First-principles data

When Zr11VO24 (Pmm2) is calculated with r²SCAN+U, the DOS effective mass md* of the conduction band is 3.1 m_0, the effective density of states at the conduction band edge at 300 K is 1.3e+20 per cm³, the splitting between the lowest CB and the next like-spin CB is 0.97 eV, the ΔE from CBM to opposite-spin CBM is 0.83 eV, the effective mass (holes) is 32 m_0 and the density of states effective mass of holes is 9.7 m_0.